Computed values

Within binary-encounter-Bethe (BEB) theory on G0W0 levels//ωB97X-D3(BJ), gaseous Nb(NtBu)Br (name: bromo(tert-butylimido)niobium) (remark: not checked against measurements) is found to have a total cross section for ionization by electron impact at 8 eV of 0.213 Å², a total cross section for ionization by electron impact at 10 eV of 0.873 Å², a total cross section for ionization by electron impact at 12 eV of 2.44 Å², a total cross section for ionization by electron impact at 15 eV of 5.80 Å², a total cross section for ionization by electron impact at 20 eV of 11.5 Å² and a total cross section for ionization by electron impact at 30 eV of 18.8 Å².
A Zn atom (bonded to 4 O at 1.88 to 2.24 Å) in amorphous phase of In-Ga-Zn-O with 1:3:2 cation stoichiometry (defect-free, quenched sample 8) was studied in r2SCAN with semicore states (remark: such values missed their lab check; a learned potential made the glass), where its ⁶⁷Zn NQCC (C_Q) equals 35.2 MHz.
Within rev-vdW-DF2 on r2SCAN+rVV10 geometries, one Si atom on free-standing graphene with a four-atom hole (one C and its three neighbours) (remark: r2SCAN+rVV10 missed the one such barrier measured; bonds of the sheet break open; only between two bound sites, not for getting free; leaving the opening costs more; partly strain, at r2SCAN+rVV10's lattice constant) is found to have an activation barrier for migration from the landing site through the 2D layer of 0.94 eV.
The reaction N-SiH(NH2)2* + NH3 → N-Si(NH2)3* + H2 (co-reactant's ligand exchange; following N-H* + SiH2Cl2 → N-SiH2Cl* + HCl and then N-SiH2Cl* + NH3 → N-SiH2(NH2)* + HCl and then N-SiH2(NH2)* + NH3 → N-SiH(NH2)2* + H2; the grafted Si is bonded to one NH of the surface) on β-Si3N4(0001) terminated with 6.0 NH2 and 6.0 NH groups per nm² (1.50 nm² cell) was studied in transition-state theory on HSE06-D3(BJ)//r2SCAN+rVV10 (remark: r2SCAN+rVV10 missed its lab check on barriers; a higher saddle may lie on the way), where its log10 reaction rate (s⁻¹ per free site, from the gas, 1 Torr, 100 °C) equals -15.4, its log10 reaction rate (s⁻¹ per free site, from the gas, 1 Torr, 200 °C) equals -11.8, its log10 reaction rate (s⁻¹ per free site, from the gas, 1 Torr, 300 °C) equals -9.4, its log10 reaction rate (s⁻¹ per free site, from the gas, 1 Torr, 400 °C) equals -7.7, its common logarithm of the rate coefficient in s⁻¹ for reaction from the adsorbed state at T = 100 °C equals -10.2 and its common logarithm of the rate coefficient in s⁻¹ for reaction from the adsorbed state at T = 200 °C equals -5.8.
the gas-phase ion-pair formation e⁻ + LaEt2(NH2) → LaEt2⁺ + NH2⁻ + e⁻ was studied in B2GP-PLYP-D3(BJ)//ωB97X-D3(BJ) (remark: not checked against measurements), where its thermochemical onset at 0 K equals 8.06 eV.
Within rev-vdW-DF2, the reaction (CH3)2NNH2* → CH3N(CH2)NH2* + H* on Ru(0001) precovered with 2.5 acac per nm² (1.59 nm² cell, acac: acetylacetonate) (remark: this method missed its lab check on clean surfaces' barriers; the clean surface's cell may differ in width) is found to have a change in apparent activation energy relative to the clean surface, both measured from the gas phase of 0.64 eV.
Within optB88-vdW//rev-vdW-DF2, the dissociation of adsorbed WBr into adsorbed W and Br on the Si-terminated (112) surface of tetragonal WSi2 precovered with 14.5 Si per nm² (1.24 nm² cell) (remark: this method puts whole depositions too far uphill; the surface itself rearranges; the layer rearranges into a lower form than its reference; an adsorbed state may be short-lived; the search may have missed a lower arrangement of the layer) is found to have an energy change of the surface reaction, each species adsorbed on its own of 0.19 eV.
a parallel bilayer of CdI2-type CaBr2 in AbC AbC stacking (sites lettered from the bottom, anions in capitals) was studied in rev-vdW-DF2 (remark: not checked against measurements), where its interlayer shear mode of rigid layers equals 14.8 cm-1 and its rigid-layer breathing mode frequency equals 28.8 cm-1.
gaseous ClO3F (name: fluorotrioxochlorine) was studied in binary-encounter-Bethe (BEB) theory on G0W0 levels//ωB97X-D3(BJ) (remark: not checked against measurements), where its total cross section for ionization by electron impact at 15 eV equals 0.112 Å², its total cross section for ionization by electron impact at 20 eV equals 1.06 Å², its total cross section for ionization by electron impact at 30 eV equals 3.36 Å², its total cross section for ionization by electron impact at 50 eV equals 5.97 Å², its total cross section for ionization by electron impact at 70 eV equals 7.07 Å² and its total cross section for ionization by electron impact at 100 eV equals 7.54 Å².
Within TASK, interstitial O near the interface of amorphous Al2O3 on amorphous InGa3Zn2O8 (2.2 Å into the amorphous InGa3Zn2O8 from interface 1, bonded to 1 Al + 1 In + 1 Zn at charge +2, bonded to 2 Al + 1 Ga + 1 Zn at charge -2) (remark: one site in one model; one charge is only metastable; the glass itself may hold the carrier; the defect moves or rebonds away from this site; not converged with the cell's size; its depth differs with its charge; the same calculation in HSE06 missed its lab check) is found to have an E(-1/-2) − E_V, with E_V of amorphous InGa3Zn2O8 of -0.10 eV.
Y replacing Zn (Y(Zn)) in Zn4SeS3 (space group P-43m) (an ordered alloy, with the pure elements as reservoirs) was studied in hybrid DFT (HSE06) (remark: a hybrid suits this metal reservoir poorly; not checked against measurements), where its defect formation energy E^f for a mid-gap Fermi level equals -1.78 eV, its ground-state defect charge for E_F − E_V = E_g/2 equals 1 e and its E_form at the VBM (q = +1) equals -3.30 eV.
A Ga atom (bonded to 4 O at 1.80 to 1.94 Å) in amorphous InGaO_x (In/Ga = 1/1) (defect-free, quenched sample 5) was studied in LAK on r2SCAN geometries (remark: such values missed their lab check; a learned potential made the glass), where its nuclear quadrupole coupling constant C_Q of ⁷¹Ga equals -28.1 MHz.
An O atom (neighbours Zn at 1.89 Å (which has 4 O), Zn at 1.89 Å (4 O), In at 2.06 Å (5 O)) in amorphous phase of In-Ga-Zn-O with 2:1:1 cation stoichiometry (defect-free, quenched sample 7, 1 eV broadening, energy scale calibrated to ZnO's measured peak) was studied in r2SCAN with half a core hole (remark: not checked against measurements; a learned potential made the glass), where its O K-edge absorption intensity at the top of peak 1 of 2 (as a cross section) equals 1.05 Mb and its maximum cross-section σ_max of O K-edge absorption peak 2 of 2 equals 0.71 Mb.
tetragonal (P42/nmc) ZrO2 with Ho on 6.25% of the cation sites and compensating vacancies on 1.56% of the O sites (stress-free, one quasi-random Zr30Ho2O63 cell) was studied in r2SCAN+rVV10 (remark: not checked against measurements), where its K_VRH equals 194 GPa and its shear modulus G (VRH) equals 78 GPa.
Within rev-vdW-DF2, SiF4 on the Si-terminated PtSi(011) surface (axes b < a < c) with a precoverage of 10.1 Si per nm² (1.58 nm² cell) is found to have a d_max(F-Si) within the adsorbate of 1.58 Å.
the decomposition of SiH2Cl2* to SiHCl2* + H* over silicon-terminated NbSi2(10-12) with preadsorbed iodine (5.2 atoms/nm²) (1.53 nm² cell) was studied in harmonic transition-state theory on r2SCAN+rVV10//rev-vdW-DF2 (remark: the same calculation in rev-vdW-DF2 missed its lab check on clean surfaces' barriers; the layer rearranges into a higher form than its reference, and a lower one may exist; the barrier may be far too high, as the top wasn't joined to the reactant; no saddle, as the path falls straight to the products), where its log10 of the reverse rate coefficient in s⁻¹ per surface site at 300 °C, for unit coverages of the reacting species equals 5.8.